First-principles data

Crystal; Symmetry; Functional; Wannier-Mott exciton binding energy [eV]; a_exc (Wannier-Mott) [Å]
CaB₂S₄; #82; the Wannier-Mott model (on r2SCAN's masses and permittivity); 0.364; 3.7
MgS₂; #205; the Wannier-Mott model (on r2SCAN's masses and permittivity); 0.290; 4.8
LiAuI₂; #111; the Wannier-Mott model (on r2SCAN's masses and permittivity); 0.154; 10.6